formula & space group & functional & remark & result & experiment \\
\hline
Cd2Mn3Fe2S8 & Cm & r2SCAN+rVV10 & - & atomic volume 21.9 A^3/atom & - \\
CaIn2Bi2 & P63/mmc, No. 194 & PBE & - & density ρ 6.42 g cm⁻³; decomposition energy (negative if stable) 23 meV atom⁻¹; atomisation energy per atom 2.62 eV/atom; electronic density of states at the Fermi level N(EF) 0.10 per eV per atom & - \\
Ba2MgOsO6 & Fm-3m, No. 225 & r2SCAN & - & net spin moment 0.20 μB per atom & - \\
Na2W2O7 & I4/mmm, No. 139 & r2SCAN & - & ΔHf -2.18 eV/atom & Na2W2O7 (Cmce): formation enthalpy = -574.8 kcal/mol (298 K) \\
Cs2Hg3F6 & I4/mmm, No. 139 & HSE06 & - & calculated direct gap Eg^dir 2.93 eV & - \\
YAu8 & P-31m, No. 162 & r2SCAN & - & net spin moment 0.00 μB per atom & - \\
Th3SiAs2 & P4/nmm & r2SCAN & - & signed spin polarisation of the current (majority +, minority −) 0.0 % & - \\
Cd3AsI3 & Cmc21, No. 36 & PBE & - & atomic volume 39.9 A^3/atom & - \\
KMoN6 & R-3m, No. 166 & r2SCAN+rVV10 & - & ΔHf -0.18 eV/atom & - \\
LiMnBr3 & R3c, No. 161 & r2SCAN+U+rVV10 & - & density ρ 4.17 g cm⁻³; decomposition energy (negative if stable) 28 meV atom⁻¹ & - \\
K2NiO2 & Immm, No. 71 & r2SCAN+rVV10 & - & ΔHf -1.34 eV/atom & - \\
Ca6Y7Sb3O24 & P-1, No. 2 & r2SCAN & - & atomic volume 13.3 A^3/atom & - \\
WSb2O6 & P21/c, No. 14 & r2SCANh & - & net spin moment 0.00 μB per atom & - \\
Li3FeSe2I2 & Pmc21, No. 26 & r2SCAN+rVV10 & - & net spin moment 0.00 μB per atom & - \\
GaCrSbO6 & P42nm, No. 102 & r2SCAN+U & the magnetic order is undecided & largest local moment 1.75 μ_B; saturation magnetic polarisation Js 0.00 T; magnetic energy difference ΔE = E_other − EFM (lowest-energy other order) 0.0 meV per magnetic atom & - \\
Cu3Mo4Te8Br3 & R3, No. 146 & r2SCAN & - & net spin moment 0.00 μB per atom & - \\